Calculated properties

| Compound | Symmetry | System | Method | Remark | Result |
|---|---|---|---|---|---|
| clean Si(100)-p(2×2) with buckled dimers | - | surface Si atom (bonded to 3 Si, and to Cl of the adsorbate; 0.4 Å below the adsorbate-free surface's top heavy atom) beside reacted SiCl2 (split into ClSi (on Si) and Cl (on Si)), surface coverage 0.85 nm⁻² | r2SCAN on r2SCAN+rVV10 geometries | other products may be lower | Si Bader charge (ground state) 0.54 e; Bader atomic charge q(Si) in the core-hole final state, hole charge counted -0.51 e |
| a-SiO₂ functionalized with OH at 4.1 groups/nm² | - | surface Si atom (bonded to 3 O, and to O of the adsorbate; 3.5 Å below the adsorbate-free surface's top heavy atom) beside reacted HCHO (inserted into a surface Si-O bond), surface coverage 0.69 nm⁻² | r2SCAN on r2SCAN+rVV10 geometries | one small patch, and a learned potential made the glass; the surface is metastable, as it has a lower form; other products may be lower | Si Bader charge (ground state) 3.23 e; Bader atomic charge q(Si) in the core-hole final state, hole charge counted 3.49 e |
| clean β-Si₃N₄(0001) slab | - | surface Si atom (bonded to 3 N, and to Cl of the adsorbate; 0.3 Å below the adsorbate-free surface's top heavy atom; Si-N 1.69 to 1.75 Å, Si-adsorbate Cl 2.17 Å) beside intact adsorbed AlCl3, surface coverage 0.67 nm⁻² | r2SCAN on r2SCAN+rVV10 geometries | the surface is metastable, as it has a lower form; at best metastable, as a reacted form is lower | Si Bader charge (ground state) 3.02 e; Bader atomic charge q(Si) in the core-hole final state, hole charge counted 2.81 e |
| clean Si-Co-Si trilayer-terminated CoSi₂(111) | - | surface Si atom (bonded to 2 Co and Si, and to F and C of the adsorbate; 0.6 Å above the adsorbate-free surface's top heavy atom) beside reacted CF2 (split into CF (on Co and Si) and F (on Si)), surface coverage 0.91 nm⁻² | r2SCAN on r2SCAN+rVV10 geometries | other products may be lower | Si Bader charge (ground state) 1.91 e; Bader atomic charge q(Si) in the core-hole final state, hole charge counted 1.18 e |
| 4H-SiC | P63mc | B on C's site next to interstitial F, 4H polytype, charge 0, on the C site with 4 Si at 1.89 Å | r2SCAN meta-GGA | - | average Bader charge of 2 Si atoms 3.3 Å from the defect center 2.73 e; net Bader charge of one carbon atom located 3.4 Å from the centre of the defect -2.77 e; net Bader charge of one silicon atom located 3.5 Å from the centre of the defect 2.72 e; average Bader charge of 2 C atoms 3.5 Å from the defect center -2.73 e; net Bader charge of one silicon atom located 4.7 Å from the centre of the defect 2.73 e; net Bader charge of one carbon atom located 4.8 Å from the centre of the defect -2.73 e |